Computed values

r2SCAN gives an O atom (bonded to 1 In, 1 Ga and 2 Zn; 2.70 Å from the defect) at an O vacancy with one H 2.4 Å away (charge -1; as H on metal; the missing O was bonded to 2 In, 1 Ga and 1 Zn; the metals nearest to the vacant site are In at 1.7 Å, Ga at 1.9 Å, Zn at 2.3 Å, In at 2.6 Å and Zn at 3.4 Å) in amorphous In-Ga-Zn-O (In:Ga:Zn = 1:3:6) (remark: such values missed their lab check; a learned potential made the glass; it may ionize in a larger cell; metals trap two of the electrons, and in HSE06 such forms are almost never as stable as charge +1) a quadrupole coupling C_Q of ¹⁷O of -2.99 MHz and a field-gradient asymmetry η of 0.53.
binary-encounter-Bethe (BEB) theory on G0W0 levels//ωB97X-D3(BJ) gives gaseous GaBrI (name: bromoiodogallium) (remark: not checked against measurements) a total electron-impact ionization cross section at 70 eV of 12.9 Å², a total electron-impact ionization cross section at 100 eV of 12.0 Å², a total electron-impact ionization cross section at 200 eV of 9.02 Å², a total electron-impact ionization cross section at 500 eV of 5.24 Å² and a total electron-impact ionization cross section at 1000 eV of 3.21 Å².
LAK on r²SCAN geometries gives an O atom (bonded to 3 Ga; 2.58 Å from the defect) at an O vacancy (charge +2; the missing O was bonded to 1 In and 2 Ga; nearest metals Ga at 2.0 Å, Ga at 2.3 Å, In at 2.5 Å, Ga at 2.9 Å and Ga at 3.1 Å) in a-In-Ga-O (cation ratio In:Ga = 1:2) (remark: such values missed their lab check; a learned potential made the glass) a quadrupole coupling C_Q of ¹⁷O of 5.46 MHz.
ωB97X-D3(BJ) predicts that the first-order saddle point on the gas-phase protolysis pathway from WCl₅ + CH₃CH₂OH to W(CH₃CH₂O)Cl₄ + HCl (along the doublet reaction coordinate) has a magnitude of the imaginary frequency of 879 cm-1, a total Hirshfeld charge on the first reactant's atoms of -0.12 e and a net spin population on the first reactant's atoms of 1.00.
ωB97M-V/SMD//B3LYP-D4 gives HF₂⁻-induced Si–C bond scission in Si(CH₃)(OH)₂–CH₃ (low-k OSG cluster model) in aqueous solution (plus 3 explicit H2O, etchant conc. 1 M, proceeding associatively) (remark: this method missed its lab check) a gas-phase electronic part of the Gibbs energy barrier at 25 °C of 31.2 kJ/mol, a continuum solvation part of the Gibbs energy barrier at 25 °C of 61.2 kJ/mol, a zero-point part of the Gibbs energy barrier at 25 °C of 6.1 kJ/mol, a thermal enthalpy part of the Gibbs energy barrier at 25 °C of -0.5 kJ/mol and an entropic (-TΔS) part of the Gibbs energy barrier at 25 °C of 53.9 kJ/mol.
PBEsol gives barium on the indium site (Ba_{In}) in rhombohedral ZnInGaO₄ in R3m (modeled as ordered, charge state q = -1) (remark: its small supercell probably lowers the symmetry) an on-site force constant of Ba (softest direction) of 5.2 eV/Å², an on-site force constant of Ba (intermediate direction) of 13.7 eV/Å² and an on-site force constant of Ba (stiffest direction) of 13.7 eV/Å².
RPBE + transition-state theory with a kT/h prefactor predicts that near-interface V_O for SiO₂ on the polar c-plane faces of 4H-SiC (5.6 Å into the amorphous SiO2 from interface 2, the C face, (000-1), of 4H-SiC against SiO2, total charge 0, reaction: Si-Si + a free H atom → Si• + H-Si, or a bridge of H) (remark: one path at one site in one model; not checked against measurements) has a log10 of the zero-point-corrected forward rate per second (at 125 °C) of 9.6, a log10 of the zero-point-corrected forward rate per second (at 400 °C) of 11.2, a log10 of the zero-point-corrected reverse rate per second (at 125 °C) of 2.0 and a log10 of the zero-point-corrected reverse rate per second (at 400 °C) of 6.7.
RPBE//rev-vdW-DF2 predicts that the reaction Ti(C2H5)CpCl2* → TiCpCl2* + C2H5* on Al-terminated γ-TiAl(110) (remark: may include the slab's own magnetism; the program warned about an electronic state) has an activation barrier from the adsorbed reactant of 0.58 eV.
r²SCAN on r²SCAN+rVV10 geometries predicts that a C atom (in C2H6Ga; bonded to 3 H and Ga; one of 2 alike) of the adsorbed product of the step O-H* + GaMe3 → O-GaMe2* + CH4 on Si(100)-(2×1) with one OH and one H coadsorbed on each dimer in a non-alternating arrangement along the row (adsorbed at an areal density of 0.85/nm²) (remark: the surface is metastable, as it has a lower form; the product may have lower forms) has a Bader charge of C (ground state) of -0.35 e, a Bader charge of C (with the core hole, counting its charge) of -1.19 e, an adsorbate's gain of Bader electrons with the core hole (which overstates the charge transfer) of 0.12 and a range of the initial-state C 1s shifts over the like atoms (highest less lowest) of 0.05 eV.
r²SCAN + harmonic transition-state theory predicts that interstitial nitrogen diffusion in cubic Ni₃Al in Pm-3m (remark: not checked against measurements; run without spin, though r2SCAN would give the crystal moments) has a log10 of the diffusivity in m²/s (100 °C) of -36.4, a log10 of the diffusivity in m²/s (400 °C) of -22.5, a log10 of the diffusivity in m²/s (800 °C) of -16.0, an activation energy of diffusion (Arrhenius slope at 400 °C) of 2.32 eV and a log10 of the diffusion prefactor D0 in m²/s (400 °C) of -5.1.
HSE06 on r²SCAN geometries predicts that an O atom (bonded to 3 Ga; 3.32 Å from the defect) at an O vacancy (charge +2; the missing O was bonded to 3 Ga; nearest metals Ga at 2.4 Å, Ga at 2.5 Å, Ga at 2.7 Å, Ga at 3.1 Å and Ga at 3.7 Å) in glassy Ga₂O₃ (remark: such values missed their lab check; a learned potential made the glass; includes a lasting rearrangement of the glass) has a quadrupole coupling C_Q of ¹⁷O of 6.72 MHz.
DD-PBE0 on HSE06 geometries predicts that an aluminum–titanium defect pair (Al_{Hf}–Ti_{Hf}) in m-HfO₂ (charge 0, spin 1/2, about C1 symmetry, nucleus: Al with 6 O at 1.85 to 2.10 Å, part of the defect, 2.1 Å from the atom with the most spin) (remark: a lower, rearranged state exists; the isotropic part lacks core polarization) has an isotropic ²⁷Al hyperfine coupling a of -14.9 MHz and an axial ²⁷Al hyperfine coupling b (A∥ = a + 2b) of 0.85 MHz.
r2SCAN gives an In atom (bonded to 5 O; 3.37 Å from the defect) at an O vacancy holding two H (charge 0; as two H on metals; the missing O was bonded to 2 In and 2 Ga; nearest metals Ga at 2.2 Å, In at 2.3 Å, In at 2.4 Å, Ga at 2.5 Å and In at 3.4 Å) in amorphous In-Ga-Zn-O (In:Ga:Zn = 2:3:1) (remark: not checked against measurements; a learned potential made the glass; with the core hole its sign may differ) an initial-state In 1s binding-energy shift (relative to its element's mean in the defect-free film) of 0.21 eV and an initial-state In 1s binding-energy shift (relative to the same atom without the defect) of 0.02 eV.
HSE06 on r²SCAN geometries gives an O atom (bonded to 2 Ga and 1 Zn; 2.48 Å from the defect) at an O vacancy holding two H (charge 0; as two H on metals; the missing O was bonded to 2 Ga and 1 Zn; nearest metals Ga at 1.7 Å, Ga at 1.9 Å, Zn at 2.0 Å, Zn at 3.0 Å and Ga at 3.1 Å) in a-Ga-Zn-O (cation ratio Ga:Zn = 2:1) (remark: such values missed their lab check; a learned potential made the glass) a quadrupole coupling C_Q of ¹⁷O of 5.55 MHz.
RPBE//r²SCAN+rVV10 predicts that the reaction Fe(acac)* + F* + Sn(acac)2(g) → Fe(acac)2* + SnF(acac)(g) at a top Fe atom (originally bonded to 5 F) on five-coordinate site of FeF₃(01-12) (1.33 nm^2 surface supercell) (remark: not checked against measurements; a state may be metastable; crowded by its periodic images) has a reaction energy of the ligand's uptake of 1.31 eV.
ωB97X-D3(BJ) predicts that the gas-phase reaction between MoOCl₃ and BCl₃ yielding the addition product Mo(BCl₂O)Cl₄ has a transition-state entropy at 298 K and 1 bar (relative to the separated reactants, doublet path, step 1 of 2) of -184.6 J/(mol K) and a zero-point contribution to the transition-state enthalpy (relative to the separated reactants, doublet path, step 1 of 2) of 1.7 kJ/mol.
RPBE on r²SCAN+rVV10 geometries gives a shorted capacitor of polar (Pca21) Hf0.5Zr0.5O2 (001) between Ti-ended TiN(111) electrodes (8 cation planes thick, ordered alloy, rock-salt TiN strained to fit the film, abrupt single-domain model, polarization counted from cubic fluorite, with W in place of the metal of the electrode's first plane at its top interface, at the bottom electrode) (remark: the same calculation in r2SCAN+rVV10 missed its lab check; includes any change in the interface's bonding) a change in the electron barrier on polarization switching (pointing away from the electrode minus toward it) of 0.52 eV.
r2SCAN gives an In atom (bonded to 6 O; 3.68 Å from the defect) at an O vacancy holding one H (charge +1; as H on metal; the missing O was bonded to 1 In, 1 Ga and 1 Zn; nearest metals Ga at 1.8 Å, Zn at 2.0 Å, In at 2.2 Å, In at 3.3 Å and In at 3.7 Å) in amorphous In-Ga-Zn oxide (In:Ga:Zn = 10:1:1) (remark: such values missed their lab check, which had only other elements; a learned potential made the glass; the structure isn't a minimum in HSE06) a quadrupole coupling C_Q of ¹¹⁵In of 271 MHz and a field-gradient asymmetry η of 0.38.
r²SCAN on HSE06 geometries gives an yttrium–oxygen defect pair (Y_{La}–Oᵢ) in hexagonal La₂O₃ (charge -1, spin 1/2, about Cs symmetry, nucleus: La with 8 O at 2.37 to 3.21 Å, 2.39 Å from the atom with the most spin, mean of 2 alike) (remark: this charge is never the stable one; the isotropic part lacks core polarization) an isotropic ¹³⁹La hyperfine coupling a of -18.1 MHz and an axial ¹³⁹La hyperfine coupling b (A∥ = a + 2b) of -1.18 MHz.
r²SCAN+rVV10 predicts that decohesion between adjacent (0001) planes in trigonal PtSe₂ in P-3m1 (1T, interplanar spacing at the cut 2.70 Å, Se outermost on both halves) (remark: not checked against measurements) has a relaxed work of separation (both faces together, in the 1×1 cell) of 0.382 J/m², a rigid work of separation (both faces together, unrelaxed) of 0.385 J/m², a peak traction (in rigid separation) of 1.54 GPa and an opening at the peak traction of 0.9 Å.
RPBE + harmonic transition-state theory on rescaled rev-vdW-DF2 geometries and vibrations gives nitrogen outdiffusion at the molybdenum (100) surface (N_sub → N_ads between lowest-energy sites, starting depth ≤ 2.15 Å, weakest-bound of 4 adatoms per cell (5.0 nm⁻²), the rest coadsorbed) (remark: not checked against measurements) a log10 of the rate constant in s⁻¹ (200 °C) of 12.2, a log10 of the rate constant in s⁻¹ (300 °C) of 12.3 and a log10 of the rate constant in s⁻¹ (400 °C) of 12.4.
ωB97X-D3(BJ) gives the gas-phase protolysis WO2Cl2 + H2O2 → WO2(OOH)Cl + HCl an activation entropy at 298 K and 1 bar (from separated reactants, singlet path) of -172.7 J/(mol K) and a zero-point contribution to the activation enthalpy (from separated reactants, singlet path) of -6.5 kJ/mol.
LDA gives orthorhombic Ba₅Ti₄O₁₃ in Fmm2 (remark: the same calculation in r2SCAN+rVV10 missed its lab check; functionals disagree over twofold along one direction; the cell is polar, so this may be a frozen ferroelectric's response) a static dielectric constant (at 0 K) of 86.2.
PBEsol on HSE06 geometries gives lithium on the gallium site (Li_{Ga}) in zincblende GaP in F-43m (charge -1, spin 1/2, about C3v symmetry, nucleus: Ga with 4 P at 2.31 to 2.38 Å, 4.6 Å from the atom with the most spin, mean of 6 alike) (remark: the isotropic part lacks core polarization) an isotropic ⁶⁹Ga hyperfine coupling a of -5.96 MHz and an axial ⁶⁹Ga hyperfine coupling b (A∥ = a + 2b) of -0.28 MHz.